First-principles data

AlInP2 (Aem2), Cd_{In} (site 1 of 2), 1 of 8 replaced by PBEsol => computed widest DOS gap near the Fermi level E_F 1.330 eV, computed ε(lowest unoccupied) − ε(highest occupied) 0.000 eV; vs experiment: Al0.5In0.5P (alloy, F-43m): smallest direct gap = 2.61 eV (film, 6e+17 carriers per cm³, p-type cladding layer in laser structure, photoreflectance)